DFT results

compound & space group & theory & energy relative to the I-4m2 structure [meV/atom] \\
\hline
SnSi2 & I4/mmm & PET-OMat-S (machine-learned potential) & 248.6 \\